Computed values

Task: estimate the HSE06 hybrid DFT result for Cs₂Sb₄S₇ (space group C2/c).
Answer: calculated band gap Eg 2.3 eV

Task: estimate the DD-RSH-CAM result for dehydroxylated pyrophyllite (Al₂Si₄O₁₁) (space group P1̄).
Answer: calculated band gap Eg 9.1 eV

Task: estimate the r2SCAN+rVV10 result for Sn₂Li₂S₃ (space group C2/m).
Answer: calculated band gap Eg 0.4 eV

Q: What does DD-r2SCANH give for Al₂CS (space group I4̄2d)?
A: The calculated band gap Eg is 3.0 eV.

Q: What does HSE06 hybrid DFT give for ZnLuPO (space group R3̄m)?
A: The calculated band gap Eg is 1.8 eV.

Q: What does GW (G0W0 from r2SCAN) give for Ca₂PF (space group Pmmn)?
A: The calculated band gap Eg is 2.6 eV.

Q: What does HSE06 hybrid DFT give for ZnLu₂S₄ (space group Pnma)?
A: The calculated band gap Eg is 3.4 eV.
Experiment gives it a band gap of 3.7 eV (olivine type).

Q: What does an optimally tuned hybrid with spin-orbit coupling give for SnCu₂BaSe₄ (space group P3₁21)?
A: The calculated band gap Eg is 1.4 eV.
Measurements on SnCu2BaSe4 (orthorhombic, Ama2) find a band gap of 1.72 eV.

Task: estimate the r2SCAN+U result for CuTm₂O₄ (space group Cmce) (remark: 4f levels left out).
Answer: calculated band gap Eg 1.5 eV

Q: What does DD-r2SCANH give for TiO₅S (space group Pnma)?
A: The calculated band gap Eg is 4.9 eV.

Task: estimate the HSE06+D3 result for cinnabar (HgS) (space group P3221).
Answer: calculated band gap Eg 2.1 eV
Measurements on HgS (P3221) find a band gap of 2.0 eV (α (cinnabar, hexagonal)).

Task: estimate the HSE06 hybrid DFT result for Ti₂PbO₅ (space group C2).
Answer: calculated band gap Eg 3.6 eV